Simulation summary

We ran DFT (PBEsol) on ZrTaCSi [R3m] (at 9 GPa) and found that its near-Fermi-level density of states (DOS, window half-width ≈ 0.2 eV) is 0.607 states/eV per atom and its average v$_F$ is 4.271 10⁵ m/s. When molybdenum nickel silicide (MoNiSi) [No. 216] (on the lattice of TaNiSi) is calculated with revPBE, the near-Fermi-level density of states (DOS, window half-width ≈ 0.2 eV) is 0.744 states/eV per atom, the average v$_F$ is 1.765 10⁵ m/s, the spin polarisation near the Fermi level is 30.90 % and the highest spin magnetic moment among all atomic sites is 1.220 μB. We ran DFT (PBEsol) on costibite CoSbS [Pmn21] (at 7.5 GPa) and found that its near-Fermi-level density of states (DOS, window half-width ≈ 0.2 eV) is 0.158 states/eV per atom. When the Co-Cu compound CoCu [No. 10] is calculated with DFT (r2SCAN), the near-Fermi-level density of states (DOS, window half-width ≈ 0.2 eV) is 0.538 states/eV per atom, the spin polarisation near the Fermi level is -49.60 % and the highest spin magnetic moment among all atomic sites is 1.915 μB.